Computed values

At the r2SCAN+rVV10 level, the reaction [C6H6N]* + Hf(MeCp)2Me2 → Me* + [C6H6N]Hf(MeCp)2Me (Hf(MeCp)2Me2 = dimethylbis(methylcyclopentadienyl)hafnium) at a full inhibitor layer of aniline (bound by aniline → C6H6N* + ½ H2; 5.4 per nm²) on clean Cu(111) (supercell area of 1.48 nm²) (remark: a surface atom is drawn up, over an unknown barrier; an inhibitor lifts off the surface, over an unknown barrier; an unconfirmed saddle) shows a Bader charge of the reacting Cu atom at the transition state of 0.36 e, a Bader charge of the reacting N atom at the transition state of -1.23 e, a Bader charge of the reacting Hf atom at the transition state of 2.09 e and a Bader charge of the reacting C atom at the transition state of -0.29 e.